Q: What does r2SCAN with the coupling to phonons give for BaLa4Ag5 (P4/mmm, tetragonal)?
A: The Sommerfeld constant from r2SCAN with any spin-orbit coupling correction included is 30.06 mJ/(mol K²).

Q: What does r²SCAN give for Hg2CdS3 (Cc)?
A: The shear modulus μ is 15 GPa and the elastic modulus is 42 GPa.